Formula	Space group	Functional	Remark	Result
Ge9Si	I-4	HSE06	-	directional harmonic mean hole mass ⟨1/m_h*⟩⁻¹ 0.093 m0
CuAgB2S2Se2	C2	SG4	doubtful: it includes the strain energy of another functional's geometry	energy relative to the composition-weighted average of CuBSSe and AgBSSe in their I212121 forms 25.46 meV/atom